Simulation summary

non-crystalline In-Zn oxide of metal composition In:Zn = 1:2, In atom (bonded to 6 O; to 5 O without the defect; 3.63 Å from the defect) at an O vacancy (charge +2; the missing O was bonded to 5 Zn; nearest metals Zn at 2.0 Å, Zn at 2.1 Å, Zn at 2.1 Å, Zn at 2.5 Å and Zn at 2.5 Å) by LAK on r2SCAN geometries (remark: such values missed their lab check, which had only other elements; a learned potential made the glass; includes a lasting rearrangement of the glass) → ¹¹⁵In nuclear quadrupole coupling constant (C_Q) -103 MHz
alpha-cristobalite SiO2 (101) surface carrying 4.9 × 10¹⁴ single silanols/cm², band of the bend of CH bonded to two C and Ir (the highest in wavenumber of 5 such; 3 modes per cell) at the reacting site after the step O-H* + Ir(MeCp)(chd) → O-Ir(chd)* + MeCpH (chd = 1,3-cyclohexadiene), 1.6 nm² cell by r2SCAN+rVV10 (remark: such values missed their lab check in r2SCAN+rVV10; the product may have lower forms) → lowest harmonic normal-mode frequency within the band 1084 cm^-1, highest harmonic frequency in the band 1144 cm^-1
reaction acac* → CH3CCHC(CH3)O* + O* on Al/Cu-terminated η2-CuAl(001) (axes b < c < a), acac: acetylacetonate by harmonic transition-state theory on optB88-vdW//rev-vdW-DF2 (remark: the same calculation in rev-vdW-DF2 missed its lab check on barriers) → log10 of the rate constant of the forward reaction in s⁻¹ at 200 °C 10.4, log10 of the rate constant of the forward reaction in s⁻¹ at 300 °C 10.6, log10 of the rate constant of the forward reaction in s⁻¹ at 400 °C 10.7, 300 °C reverse rate constant per site at unit coverages, log10(k/s⁻¹) 5.6
the reaction Mo((CH3)3CN)2* → Mo(CH3C(CH2)(CH3)N)((CH3)3CN)* + H* on Mo/Si-terminated tetragonal MoSi2(110) by rev-vdW-DF2 (remark: this method puts whole depositions too far uphill) → ΔE_rxn (species adsorbed separately) 0.31 eV
Pt(CO) on Pt(111) by rev-vdW-DF2 → net Bader charge of the adsorbate 0.08 e, adsorption-induced work function change at a coverage of one adsorbate per 1.29 nm² -0.11 eV, maximum harmonic vibrational wavenumber of the adsorbate 2024 cm^-1
corundum (alumina), complex of carbon at the oxygen position and an interstitial copper atom, charge +1, spin 1, about C1 symmetry, nucleus: Al with 5 O at 1.84 to 2.10 Å and 1 C at 1.97 Å, 1.97 Å from the atom with the most spin by DD-PBE0 on HSE06 geometries (remark: the isotropic part lacks core polarization) → a_iso(²⁷Al) 15.7 MHz, ²⁷Al anisotropic hyperfine constant b (A∥ = a + 2b) 3.54 MHz
CH2CH2I on Mo(110) in the presence of preadsorbed Cp (2.3 × 10¹⁴ cm⁻²), 1.75 nm² cell by optB88-vdW//rev-vdW-DF2 (remark: the same calculation in rev-vdW-DF2 missed its lab check on clean surfaces; an adsorbed state may be short-lived) → E_form (ref. CH4(g), HI(g), H2(g)) 0.64 eV
non-crystalline Ga-Zn oxide of metal composition Ga:Zn = 2:1, Zn atom (bonded to 4 O; to 5 O without the defect; 2.45 Å from the defect) at an O vacancy with one H 2.5 Å away (charge -1; as H on metal; the missing O was bonded to 2 Ga and 2 Zn; the metals nearest to the vacant site are Zn at 1.6 Å, Ga at 2.1 Å, Ga at 2.2 Å, Zn at 2.4 Å and Ga at 3.6 Å) by HSE06 on r2SCAN geometries (remark: such values missed their lab check; a learned potential made the glass; metals trap two of the electrons) → ⁶⁷Zn quadrupolar coupling constant C_Q -25.5 MHz
Pd diffusion along the coincident-site Cu(111)/TaN(0001) heterointerface (N-terminated, WC-type TaN), matched at 4:3 surface cells, rotated by 30°, TaN strained by -0.6% and -0.6% by RPBE (remark: the same calculation in r2SCAN missed its lab check; an idealized interface) → E_m of the substitutional Pd–Cu vacancy pair along [-101] 0.84 eV, E_m of the substitutional Pd–Cu vacancy pair along [1-21] 0.84 eV
WF6 adsorbed on bare RuO2(110), coverage 0.85 per nm², intact by r2SCAN+rVV10 (remark: this method missed its lab check; partly dissociated, with a bond stretched by over 18%; the slab's magnetism is unchecked; the slab's magnetism is probably much exaggerated) → E_ads (negative for stable adsorption) -1.50 eV
NH2 adsorbed on GaAs(110) with one OH on each top Ga and one H on each top As, coverage 0.74 per nm², intact by r2SCAN+rVV10 (remark: the surface is metastable, as it has a lower form; at best metastable, as a reacted form is lower in r2SCAN+rVV10; a bond of the surface opens) → minimum N-As distance between adsorbate N and surface As 2.27 Å, minimum N-Ga distance between adsorbate N and surface Ga 1.92 Å, smallest H-acceptor separation among adsorbate-donated N-H···O hydrogen bonds 2.03 Å, largest change in N-H bond length on adsorption -0.011 Å
3C-SiC (F-43m), Mn on Si's site, 3C polytype, charge -1, spin 2, about Cs symmetry, nucleus: Si with 4 C at 1.83 to 1.89 Å, 3.11 Å from the atom with the most spin by DD-PBE0 on HSE06 geometries (remark: the isotropic part lacks core polarization) → ²⁹Si isotropic hyperfine coupling constant -6.87 MHz, ²⁹Si anisotropic HFCC A_aniso (A∥ = A_iso + 2A_aniso) -0.47 MHz
bilayer of PtSSe (Se-Pt-S from the bottom) on PtSSe (S-Pt-Se from the bottom) with its upper layer shifted 1/6 of the cell's long diagonal from AbC CbA stacking, sites lettered from the bottom, anions in capitals, AbC AcB is at 1/3 by r2SCAN+rVV10 (remark: not checked against measurements) → total energy relative to the AbC AcB stacking 60.11 meV per unit cell, interlayer distance between facing atomic planes 3.577 Å, electrostatic potential difference (vacuum above minus vacuum below) 10.9 mV
bare tetragonal SrTiO3(001), TiO2-ended, ordered monolayer of the sulfonic acid C12H26O3S (R-SO3H → RSO3* + H*, R = dodecyl, H* on a surface anion), 2.2 molecules per nm², 2 per cell by BEEF-vdW on rev-vdW-DF2 geometries (remark: not checked against measurements) → grafting energy per molecule from the vapour onto the ungrafted surface (favourable when negative) -3.05 eV
BiSbTe3 (P2/m), arsenic at the antimony position, an ordered alloy by DD-RSH-CAM (remark: this method missed its lab check) → only stable charge state 0.00 e
gas-phase protolysis SiH(N(CH3)2)3 + CH3SH → Si(N(CH3)2)3(SCH3) + H2 by PBE0-D3(BJ)//ωB97X-D3(BJ) → ΔH of reaction at 298 K -58.5 kJ/mol
(Li, Ti) co-doped layered hexagonal AlN with 2.08% Li and 4.17% Ti on the cation sites, layers held flat, stress-free, one quasi-random Al45Ti2LiN48 cell by r2SCAN+rVV10 → average Bader charge of Al 2.53 e, average Bader charge of Ti 2.07 e, average Bader charge of Li 0.87 e, average Bader charge of N -2.47 e
bixbyite In2O3 (Ia-3), Sn on In's site next to a vacancy of In, on the In site with 6 O neighbours at a mean 2.18 Å and the In site with 6 O neighbours at a mean 2.19 Å, net spin 1 μB at charge +1 and 0 μB at charge 0 by DD-r2SCAN + one-dimensional multiphonon theory with HSE06 coupling (remark: one charge is never the lowest (negative U); other routes probably dominate; such values missed their lab check badly, and real capture can be far faster) → electron capture cross-section σ_n at room temperature via direct multiphonon emission, defect charge q = +1 before capture 3.4e-17 cm²
ordered Sc0.125Al0.875N (Cm), selenium at the nitrogen position, an ordered alloy, on the 2a site with 4 Al neighbours at a mean 1.94 Å by r2SCAN with HSE06 band edges + a polaron self-interaction correction (remark: this method missed its lab check on levels) → no-phonon line energy for hole trapping by the defect in charge state 0 4.90 eV, Franck–Condon shift for hole capture at charge 0 0.69 eV, mean phonon energy E_ph for capture of a hole by the 0 charge state 77 meV, lower bound on the Huang–Rhys factor S for hole capture in charge state 0 8.9, ΔE_b (classical, nonradiative hole capture, q = 0) 6.45 eV, photoluminescence linewidth at room temperature for recombination of a valence-band hole with the defect in charge state 0 0.57 eV
one Se atom on free-standing monolayer 1H-MoS2 with two S vacancies, one in each face and as close as they can be, where it lands by HSE06-D3(BJ) on r2SCAN+rVV10 geometries → calculated occupied–unoccupied gap at the Brillouin-zone centre (79-atom periodic sheet) 1.70 eV
breaking of the In-P bond in a cluster model of InP, In(OH)2(H2O)-PH2, on reaction with HF in the aqueous phase, 1 further explicit water, etchant at 1 mol/L, an alternative to the lowest path found, a path on which the metal first binds the new group by LC-ωPBE-D3(BJ)/SMD//B3LYP-D4 (remark: this method missed its lab check; the metal has fewer neighbors than in many solids, so may react far more easily than its film; the metal may hold too few waters; ωB97M-V's barriers on metals are below measured ones) → maximum Gibbs energy rise from the reactants or any minimum to a later transition state at 25 °C 76.3 kJ/mol
phosphosilicate glass with one P to eight Si (modelled as Si32P4O74), reaction Si-O + CH3OH → Si-OCH3 + H-O of one molecule with one Si-O bond, mean over 3 typical bonds by rev-vdW-DF2 on r2SCAN+rVV10 geometries (remark: barely checked against measurements; the glass is a bond-switching model; probably about 0.2 eV too low, to judge by coupled cluster on molecules) → E_TS (vs. free gas + empty glass) 1.69 eV, activation energy relative to the molecule's lowest-energy state next to the bond 2.05 eV
hexagonal La2O3(0001) dosed from the pristine state to 5.8 adsorbed HF per nm², removal of one surface atom as LaF3(g), 1.20 nm² cell by HSE06//r2SCAN+rVV10 (remark: not checked against measurements; a rebuilt layer, which a real surface needn't reach; an upper bound) → E_rem, lowest value among the sites found, any ligands sourced from the surface 6.97 eV
amorphous In-Ga-Zn oxide (In:Ga:Zn = 5:1:6), Zn atom (bonded to 4 O; 2.76 Å from the defect) at interstitial H (charge -1; as a hydroxyl; nearest metals Zn at 2.3 Å, Zn at 2.4 Å, Zn at 2.5 Å, In at 2.5 Å and Zn at 2.8 Å) by LAK on r2SCAN geometries (remark: such values missed their lab check; a learned potential made the glass; it may ionize in a larger cell; metals trap two of the electrons, and in HSE06 such forms are almost never as stable as charge +1) → ⁶⁷Zn quadrupolar coupling constant C_Q -15.0 MHz
adsorbate-free wurtzite-structure ZnO(10-10), ordered monolayer of the carboxylic acid C9H18O2 (R-COOH → RCOO* + H*, R = octyl, H* on a surface anion), 3.98 molecules per nm², 2 per cell by rev-vdW-DF2 → gauche defect count of the molecular tails 0 per cell, average number of bonds between adsorbate and surface, N_b 1.5 per molecule, average O–Zn bond length (molecule–surface) 1.98 Å
amorphous Ga-Zn oxide (Ga:Zn = 5:1), O atom (bonded to 3 Ga; 3.07 Å from the defect) at an O vacancy holding one H (charge -1; as H on metal; the missing O was bonded to 3 Ga; nearest metals Ga at 1.5 Å, Ga at 1.5 Å, Ga at 1.8 Å, Ga at 3.3 Å and Ga at 3.5 Å) by r2SCAN meta-GGA (remark: not checked against measurements; a learned potential made the glass; metals trap two of the electrons; without the cell's charged background, about 0.2 eV higher per unit of positive charge; with the core hole its sign may differ) → ΔE_B(O 1s, initial state) with respect to the pristine-film O average 0.26 eV, initial-state contribution to the O 1s binding energy shift, referenced to the same atom with no defect present -0.02 eV
bulk AlP (F-43m) in which 1.56% of the aluminum sites are occupied by silicon (impurity density 3.8×10²⁰ cm⁻³), periodic array of neutral dopants, at the undoped r2SCAN lattice, no spin-orbit coupling by TASK on r2SCAN geometries (remark: the same calculation in HSE06 missed its lab check) → electron effective mass from the plasma frequency (undoped host, rigid bands, same n) 0.374 m_0, unscreened plasma energy E_p for an equal density of conduction electrons in the frozen band structure of the undoped crystal 1.18 eV
gaseous ZnCl(hmds), name: (bis(trimethylsilyl)amido)chlorozinc by binary-encounter-Bethe (BEB) theory on Hartree-Fock orbitals with an ωB97M-V threshold (remark: this method missed its lab check) → maximum total electron ionization cross section σ_max 30.2 Å²
amorphous In-Ga-Zn oxide (In:Ga:Zn = 4:2:3), O atom (bonded to 2 Ga and 1 Zn; to 2 Ga and 2 Zn without the defect; 3.12 Å from the defect) at an O vacancy holding one H (charge -1; as H on metal; the missing O was bonded to 1 In, 1 Ga and 2 Zn; nearest metals Ga at 1.7 Å, Zn at 1.9 Å, Zn at 1.9 Å, In at 2.6 Å and Ga at 3.2 Å) by HSE06 on r2SCAN geometries (remark: such values missed their lab check; a learned potential made the glass; metals trap two of the electrons, and in HSE06 such forms are almost never as stable as charge +1) → ¹⁷O C_Q 2.70 MHz
bare Cu(110), Cl atom (in ClH2Si; bonded to Si) of the adsorbed product of the step SiH2Cl2 → SiH2Cl* + Cl*, coverage 0.93 per nm² by r2SCAN+rVV10 (remark: the product may have lower forms) → length of the Cl–Si bond 2.08 Å, vertical distance above the highest heavy atom of the adsorbate-free surface 2.9 Å
nitrogen atom adsorbed on the (110) surface of niobium, 1.6 N atoms/nm², most stable site by r2SCAN+rVV10 on rescaled rev-vdW-DF2 geometries (remark: the same calculation in rev-vdW-DF2 missed its lab check on pure metals) → energy of adsorption per nitrogen atom from NH3 gas with 3/2 H2 gas given off (negative for an exothermic process) -2.01 eV
ferroelectric lithium niobate, silver at the niobium position by HSE06 hybrid DFT → closest silver–oxygen distance, charge state +3 1.94 Å, displacement of Ag from the lattice site in charge state +3 0.31 Å, closest silver–oxygen distance, charge state 0 1.96 Å, displacement of Ag from the lattice site in charge state 0 0.16 Å, closest silver–oxygen distance, charge state -1 1.97 Å, displacement of Ag from the lattice site in charge state -1 0.13 Å